DFT results

MgZn2S3 (Cmc21); MACE-MPA-0 (machine-learned potential); volume per atom 21.2 A^3/atom
InAl2B3P3Sb3 (P31m); r²SCAN; volume per atom 20.2 A^3/atom
Rb2SiH5F (I4mm); PET-MAD-S 1.6+D3(BJ) (machine-learned potential); volume per atom 14.9 A^3/atom
ordered BaLaSb0.25As0.75 (Amm2); PET-OMat-S (machine-learned potential); volume per atom 35.4 A^3/atom
Ca3WN3 (P63/m); GGA-PBEsol; volume per atom 17.1 A^3/atom
MgScAu2Si2 (P-6m2); r²SCAN; volume per atom 17.5 A^3/atom
Ga2V3 (P4/mbm); GGA-PBEsol; volume per atom 13.8 A^3/atom
ordered Ga0.125Al0.875Sb0.875As0.125 (Pmm2); HSE; volume per atom 28.5 A^3/atom